SevenNet-l3i5+D3(BJ) (machine-learned potential) run on ordered Cd0.6Hg0.4S [R3m, no. 160], uniaxial [0001] strain of -3%, laterally clamped finished: minimum optical phonon frequency ω_min at the Γ point (imaginary modes negative) = 16.43 cm⁻¹
r2SCAN+rVV10 run on orthorhombic germanium(II) telluride, +1% (001) biaxial strain (remark: without LO-TO splitting) finished: highest phonon wavenumber at q = 0 (without LO–TO splitting) = 159 cm⁻¹; vs lab value: unstrained GeTe (rhombohedral, R3m): highest zone-centre phonon 123 cm⁻¹ (A1 mode, Raman)
HSE06 run on SnPb3MgS5 [R3m, no. 160], [0001] axis strained uniaxially by -2.4% finished: calculated Eg^dir = 0.654 eV, strain energy = 2.951 meV atom⁻¹, uniaxial stress σ (positive in tension) = -1.583 GPa
DD-RSH-CAM run on α-quartz germanium oxide [P3121, no. 152] finished: calculated Eg^dir = 8.007 eV; vs lab value: band gap 6.6 eV (hexagonal, quartz type)
PET-OMAD-S (machine-learned potential) run on KSr4 [R-3m] finished: E_f = 0.1 eV atom⁻¹
PET-MAD-S 1.6+D3(BJ) (machine-learned potential) run on ordered In0.4Ga0.2Al0.4As [Imm2, no. 44] finished: minimum optical phonon frequency ω_min at the Γ point (imaginary modes negative) = 47.77 cm⁻¹, κl,avg (300 K) = 18.74 W/m-K, average κL at room temperature (isotopically pure) = 18.82 W/m-K
r²SCAN run on HfNb5Pd2 [Immm] (remark: without LO-TO splitting) finished: highest phonon wavenumber at q = 0 (without LO–TO splitting) = 224 cm⁻¹
r2SCAN+D3(BJ)-ATM run on TaCsOBr2Cl2 [C2, no. 5] finished: CBM effective mass = 1.70 m0
LDA run on AuTa [Cmcm, no. 63] finished: D(E) averaged from about 0.2 eV below to about 0.2 eV above EF = 0.706 states/eV per atom, average electron speed at the Fermi level = 4.638 10⁵ m/s
HISS run on Y2CuGa [P4/mmm] finished: calculated bandgap energy = 0.0 eV
r²SCAN run on CuLiC2 [P4/mmm, no. 123] finished: minimum optical phonon frequency ω_min at the Γ point (imaginary modes negative) = 176.1 cm⁻¹
r²SCAN run on MnZnP [P4/nmm, no. 129] finished: volume per atom = 13 Å^3/atom
PET-OMat-S (machine-learned potential) run on MgGa2Ge [P4/mmm] (remark: doubtful: it relaxed to a cell whose proportions differ from the given one's by over 8%) finished: minimum optical phonon frequency ω_min at the Γ point (imaginary modes negative) = 72.09 cm⁻¹
HSE06 run on VAg3Te4 [P-43m, no. 215] finished: calculated bandgap energy = 1.3 eV
GGA-PBEsol run on Mg2Sn4Se5Te [P3m1] finished: E_f = -0.6 eV atom⁻¹
r²SCAN run on Sr2Fe2OS2Cl2 [I4/mmm], +2% uniaxial strain along [001] finished: volume per atom = 20 Å^3/atom
GGA-PBEsol run on CdSr5O6 [C2/m, no. 12] (remark: doubtful) finished: hole effective mass mh* harmonically averaged over directions = 1.484 m0
LAK run on SbBPAs [Pmm2, no. 25] finished: D(E) averaged from about 0.2 eV below to about 0.2 eV above EF = 0.164 states/eV per atom, average electron speed at the Fermi level = 9.437 10⁵ m/s
WC run on ZnAuAgCl4 [I-4, no. 82] finished: CBM effective mass = 0.36 m0
r²SCAN run on ZnBeGe2As4 [I-42m, no. 121], keeping the BeZnSn2As4 lattice finished: average nearest-neighbor distance = 2.422 Å, average distance from the Ge site to its 4 nearest neighbors = 2.547 Å
r2SCAN+D3(BJ) run on LaSr2NaSe4 [P2/m, no. 10], -1.5% (001) biaxial strain finished: ε∞ (isotropic average) = 5.154, directionally averaged long-wavelength refractive index = 2.270
r²SCAN run on MnTe [P42/mnm] (remark: not the ground state) finished: magnetization M = 2.5 Bohr magnetons per atom
PBEsol+DMFT run on V2ScN [Cmmm, no. 65] finished: maximum long-time d-shell magnetic moment in the paramagnetic phase = 0.295 μB, maximum equal-time d-shell moment = 1.862 μB, quasi-particle mass in units of the bare band mass = 1.300
MACE-MPA-0 (machine-learned potential) run on TiNa2Se3 [Imm2, no. 44] finished: minimum optical phonon frequency ω_min at the Γ point (imaginary modes negative) = 49.68 cm⁻¹